Calculated properties

* tetragonal GeSi<sub>5</sub>N<sub>8</sub> [#82], neutral Ge on the Si site (site 1 of 2), vs. pure elements, 28 atoms/cell: r2SCAN (remark: doubtful: it includes the strain energy of another functional's geometry) formation energy E<sub>f</sub> 2.7 eV
* orthorhombic TiGeO<sub>4</sub> [#65]: LDA theoretical largest gap near E<sub>F</sub> 1.159 eV, theoretical energy of the lowest unoccupied state relative to the highest occupied state 1.159 eV